DFT results

compound & symmetry & case & method & result \\
\hline
Te & No. 152 & 1 GPa & DFT-LDA & lowest zone-centre optic mode frequency (negative when imaginary) 77.93 cm^-1 \\
Cd$_{2}$HgTe$_{3}$ & No. 44 & - & DFT (PBEsol) & lowest zone-centre optic mode frequency (negative when imaginary) 26.10 cm^-1; mean phonon thermal conductivity κ$_{ph}$ at a temperature of 300 K 1.977 W m-1 K-1; average lattice thermal conductivity of the isotopically pure crystal at 300 K 1.986 W m-1 K-1 \\